{"compound": "CH₃CH₂CH₂CH₂(ads) → CH₃CH₂CH₂CH(ads) + H(ads) on Al/Cu-terminated θ-CuAl₂(101)", "method": "harmonic transition-state theory on r2SCAN+rVV10//rev-vdW-DF2", "remark": "the same calculation in rev-vdW-DF2 missed its lab check on barriers", "log10 of the forward rate constant in s⁻¹ (200 °C)": 0.9, "log10 of the forward rate constant in s⁻¹ (300 °C)": 3.0, "log10 of the forward rate constant in s⁻¹ (400 °C)": 4.5, "log10 of the backward rate constant in s⁻¹ (300 °C, per site at unit coverages)": 6.5}
{"compound": "a-InGaZnO (In:Ga:Zn = 4:1:1)", "system": "O atom (bonded to 3 In and 1 Zn; 3.40 Å from the defect) at an O vacancy with one H 3.5 Å away (charge -1; as H on metal; the missing O was bonded to 2 In and 1 Ga; the metals nearest to the vacant site are In at 1.7 Å, In at 1.8 Å, In at 2.1 Å, In at 3.0 Å and In at 3.6 Å)", "method": "r2SCAN meta-GGA", "remark": "such values missed their lab check; a learned potential made the glass; it may ionize in a larger cell; metals trap two of the electrons, and in HSE06 such forms are almost never as stable as charge +1", "quadrupole coupling C_Q of ¹⁷O [MHz]": 1.16, "field-gradient asymmetry η": 0.48}